{"compound": "Mg3Se2Te(010)", "space_group": "#9", "system": "6.5 Å thick film", "method": "DFT (r2SCAN)", "ionisation energy [eV]": 6.03}
{"compound": "ordered In0.4Ga0.4Al0.2N", "space_group": "#8", "system": "neutral interstitial Ga (Ga_i), supercell size: 30 atoms, reference: pure elements", "method": "hybrid DFT (HSE06)", "remark": "doubtful: it includes the strain energy of another functional's geometry", "ΔEf [eV]": 6.99}
{"compound": "Bi2La6AsTe3", "space_group": "#2", "system": "Pb-on-Bi substitution (Pb_Bi), 1/6 substitution", "method": "hybrid DFT (HSE06)", "DOS within ~0.4 eV of EF [states/eV per atom]": 0.336}
{"compound": "Ir2BaAs2(100)", "space_group": "#139", "system": "6.1 Å thick film", "method": "optB88-vdW", "remark": "doubtful: it includes the strain energy of another functional's geometry", "surface energy per unit area [J/m²]": 1.28}
{"compound": "ordered Ta0.5Nb0.5W3(010)", "space_group": "#44", "system": "11.2 Å thick film", "method": "hybrid DFT (HSE06)", "remark": "doubtful: it includes the strain energy of another functional's geometry", "surface energy per unit area [J/m²]": 3.51}
{"compound": "La2PtSi2", "space_group": "C2/m", "system": "(010) surface, 6.4 Å film", "method": "DFT (r2SCAN)", "remark": "doubtful: it includes the strain energy of another functional's geometry", "surface energy per unit area [J/m²]": 1.37}
{"compound": "Sc8Ni6InSn", "space_group": "P2/m", "method": "MACE-MPA-0 (machine-learned potential)", "arithmetic mean of the Voigt and Reuss shear moduli [GPa]": 26.15, "Hill-averaged Young's modulus [GPa]": 71.37, "Γ-point frequency of the computational cell's topmost phonon branch [cm⁻¹]": 222.2, "Hill-averaged Poisson ratio": 0.365, "isotropic aggregate VP [km/s]": 4.689, "shear sound speed (polycrystalline) [km/s]": 2.164}
{"compound": "FeCo2Ga", "space_group": "Fm-3m", "system": "Pt substituting for Fe, 1 in 8", "method": "DFT-PBEsol", "cell parameter a [Å]": 5.665, "average of the 8 shortest interatomic distances from the doping site [Å]": 2.503, "relative change in volume per atom [%]": 1.508}